DFT results

With LDA, we obtain for a neutral vacancy on the Cu sublattice (VCu) (site 2 of 2) in silver copper fluoride (AgCu4F8) (space group C2/m) (26 atoms per supercell) a net spin moment of the cell of 6.346 μB and a largest spin moment on one atom of 0.638 μB. With LDA+U, we obtain for a neutral vacancy on the Zn sublattice (VZn) in spinel zinc cobaltite (28 atoms per supercell) (remark: doubtful: the run may have ended in a false, metastable or unconverged electronic or spin state) a net spin moment of the cell of 6 μB and a largest spin moment on one atom of 1.566 μB. Calculations on neutral H in an interstitial position (H(i)) in Ti-Co-Pt compound TiCo2Pt (space group P4_2/mmc) (32 atoms per supercell) with PBEsol (remark: doubtful) yield a net spin moment of the cell of 0.000 μB and a largest spin moment on one atom of 0.000 μB. With PBEsol, we obtain for a neutral S-on-Cu antisite defect (SCu) in barium thorium copper sulfide (Ba2ThCu2S5) (space group C2/m) (30 atoms per supercell) (remark: doubtful: the moment doesn't fit the electron count, so bands are partly filled on this k-mesh) a net spin moment of the cell of 0.816 μB and a largest spin moment on one atom of 0.130 μB. Calculations on Na at the Mg position (NaMg) in Mg2Si2PAs3 (space group C2) (sublattice concentration 1/8) with v2-sregTM yield a net spin moment of the cell of 0.995 μB and a largest spin moment on one atom of 0.213 μB. Calculations on Cr substituting for W in delta-WN (space group P-6m2) (1 in 18) with r²SCAN (remark: doubtful: the cell may not be fully relaxed) yield a net spin moment of the cell of 3.099 μB and a largest spin moment on one atom of 2.794 μB. Calculations on Zr at the Hg position (ZrHg) in stannite-type SnHgCu2Te4 (sublattice concentration 1/4) with PBEsol (remark: doubtful) yield a net spin moment of the cell of 0.444 μB and a largest spin moment on one atom of 0.156 μB. With r²SCAN+rVV10, we obtain for Pd substituting for Ge in GeBi2Te4 (space group R-3m) (1 in 4) a net spin moment of the cell of 2 μB and a largest spin moment on one atom of 0.625 μB. With r²SCAN+rVV10, we obtain for a neutral vacancy on the P sublattice (VP) (site 4 of 5) in indium gallium aluminum phosphide (InGaAl3P5) (space group Cm) (30 atoms per supercell) a net spin moment of the cell of 1 μB and a largest spin moment on one atom of 0.098 μB. Calculations on Ru substituting for Ir in RbIrTe2 (space group R-3m) (1 in 7) with SOGGA (remark: doubtful) yield a net spin moment of the cell of 0.089 μB and a largest spin moment on one atom of 0.027 μB. Calculations on Li substituting for Si (site 1 of 2) in FeSi2 (space group Cmce) (1 in 16) with PBEsol+SOC (remark: doubtful: the moment doesn't fit the electron count, so bands are partly filled on this k-mesh) yield a net spin moment of the cell of 1.406 μB, a largest spin moment on one atom of 0.775 μB and a largest orbital moment on one atom, in size of 0.042 μB. With SOGGA, we obtain for Al at the Co position (AlCo) in strontium cobalt platinum oxide (Sr3CoPtO6) (space group R-3c) (sublattice concentration 1/4) a net spin moment of the cell of 7.998 μB and a largest spin moment on one atom of 2.348 μB.